Task: estimate the r2SCAN with HSE06 band edges result for a P_{Si} center in wurtz-stannite Ag2CdSiS4 (in the growth limit that most favours this defect) (remark: further charges may be stable).
Answer: ΔEf(q = +1) with the Fermi energy at the VBM -0.43 eV and ΔEf(q = -1) with the Fermi energy at the VBM 3.11 eV

Q: What does r2SCAN with HSE06 band edges give for a La_{Ca} center in Ca1 O5 Te2 (space group P21/c, #14) (in the growth limit that most favours this defect)?
A: The ΔEf(q = +1) with the Fermi energy at the VBM is -2.31 eV, the ΔEf(q = 0) with the Fermi energy at the VBM is 1.17 eV and the ΔEf(q = -1) with the Fermi energy at the VBM is 4.91 eV.